Calculated properties

monoclinic Ga2O3, Be dopant on a Ga site complexed with a Sn dopant on a Ga site, charge +1, at a 4-fold site of Ga and a 6-fold site of Ga, Cs symmetry by HSE06 at r²SCAN's lattice => mean distance from Be to 2 O neighbours (for the defect's Be) 1.592 Å